First-principles data

Task: estimate the hybrid DFT (HSE06) result for GeSiC (P3m1) (at 6 GPa).
Answer: electronic density of states near the Fermi level (within about 0.2 eV) 0.149 states/eV per atom

Q: What does MS-PBEl give for Ti6Al2C (Fm-3m)?
A: The electronic density of states near the Fermi level (within about 0.2 eV) is 1.052 states/eV per atom, the spin polarisation near the Fermi level is -52.66 % and the highest spin magnetic moment among all atomic sites is 0.259 μ_B.

Q: What does r2SCAN+D3(BJ)-ATM give for ScTiN (P-6m2)?
A: The electronic density of states near the Fermi level (within about 0.2 eV) is 0.402 states/eV per atom.

Q: What does optB86b-vdW give for TaNb2WP4 (No. 25)?
A: The electronic density of states near the Fermi level (within about 0.2 eV) is 0.413 states/eV per atom.